First-principles data

r²SCAN+U predicts that BaCaV2O7 (P21/c, monoclinic) has a magnetic moment per atom of 0.00 Bohr magnetons per atom.

DFT (r2SCAN) gives SrN2 (I4/mmm, tetragonal) a magnetic moment per atom of 0.00 Bohr magnetons per atom.

DFT (r2SCAN) predicts that ordered Hf0.5Zr0.5CuGa (P-6m2, hexagonal) has a magnetic moment per atom of 0.00 Bohr magnetons per atom.

DFT (r2SCAN) predicts that Cu2PS4 (I-4, tetragonal) has a magnetic moment per atom of 0.12 Bohr magnetons per atom.

DFT (r2SCAN) gives Tl2HfF6 (P-3m1, trigonal) a magnetic moment per atom of 0.00 Bohr magnetons per atom.

r²SCAN+U predicts that NbV3O8 (Amm2, orthorhombic) has a magnetic moment per atom of 0.33 Bohr magnetons per atom.

r²SCAN+rVV10 predicts that Ni2In9 (P6/mmm, hexagonal) has a magnetic moment per atom of 0.00 Bohr magnetons per atom.

DFT (r2SCAN) predicts that Zr3Sn2S8 (C2/m, monoclinic) has a magnetic moment per atom of 0.00 Bohr magnetons per atom.

DFT (r2SCAN) predicts that Mg3AuAl3Ge2 (P-62m, hexagonal) has a magnetic moment per atom of 0.00 Bohr magnetons per atom.

hybrid DFT (HSE06) gives ordered Sr0.875Ca0.125Bi2O6 (P-31m, trigonal) a magnetic moment per atom of 0.00 Bohr magnetons per atom.

DFT (r2SCAN) predicts that CrIr3 (Pm-3m) has a magnetic moment per atom of 0.33 Bohr magnetons per atom.

DFT (r2SCAN) gives AcMgAgP2 (P3m1) a magnetic moment per atom of 0.00 Bohr magnetons per atom.

DFT (r2SCAN) gives K2NaAlAs2 (Ibam, orthorhombic) a magnetic moment per atom of 0.00 Bohr magnetons per atom.

DFT (r2SCAN) predicts that Ca2Co3O8 (R-3m) (remark: the magnetic order is undecided) has a magnetic moment per atom of 0.23 Bohr magnetons per atom.

DFT (r2SCAN) predicts that Sc2Zr3N4 (Immm, orthorhombic) has a magnetic moment per atom of 0.00 Bohr magnetons per atom.

DFT (r2SCAN) gives Ti3Mo2Tc3 (Immm, orthorhombic) a magnetic moment per atom of 0.00 Bohr magnetons per atom.

HSEsol gives Sr2HfS4 (Pbam) a magnetic moment per atom of 0.00 Bohr magnetons per atom.

DFT (r2SCAN) gives PrIrSn2 (Immm, orthorhombic) (remark: 4f moments left out) a magnetic moment per atom of 0.00 Bohr magnetons per atom.

DFT (r2SCAN) predicts that Ca3SiO (Pnma) has a magnetic moment per atom of 0.00 Bohr magnetons per atom.

r²SCAN+rVV10 predicts that ordered MgGe0.5Si0.5N2 (Pmn21, orthorhombic) has a magnetic moment per atom of 0.00 Bohr magnetons per atom.

DFT (r2SCAN) predicts that TiTc2Sb (Fm-3m, cubic) has a magnetic moment per atom of 0.00 Bohr magnetons per atom.

DFT (r2SCAN) gives Ga2SbP (I-42d) a magnetic moment per atom of 0.00 Bohr magnetons per atom.

r²SCAN+rVV10 predicts that C4O8N8Cl4 (P21/c, monoclinic) has a magnetic moment per atom of 0.00 Bohr magnetons per atom.

DFT (r2SCAN) predicts that SrAl2O4 (Cmcm) has a magnetic moment per atom of 0.00 Bohr magnetons per atom.

DFT (r2SCAN) gives Ti2NbAlB8 (P6/mmm, hexagonal) a magnetic moment per atom of 0.00 Bohr magnetons per atom.

DFT (r2SCAN) gives Y2AlS (Cmcm, orthorhombic) a magnetic moment per atom of 0.00 Bohr magnetons per atom.

DFT (PBEsol) predicts that Rb3Pt4Tl4 (I-43m) has a magnetic moment per atom of 0.00 Bohr magnetons per atom.

r²SCAN+rVV10 gives WB4 (P63/mmc, hexagonal) a magnetic moment per atom of 0.00 Bohr magnetons per atom.

DFT (r2SCAN) gives Ca2Ga2GeO7 (P21, monoclinic) a magnetic moment per atom of 0.00 Bohr magnetons per atom.

DFT (r2SCAN) predicts that La2Rh3Al5 (Ibam, orthorhombic) has a magnetic moment per atom of 0.00 Bohr magnetons per atom.

DFT (PBEsol) gives LaRh2Ga2 (P4/nmm, tetragonal) a magnetic moment per atom of 0.00 Bohr magnetons per atom.

r²SCAN+U predicts that K2Fe2O(BO3)2 (P321, trigonal) has a magnetic moment per atom of 0.00 Bohr magnetons per atom.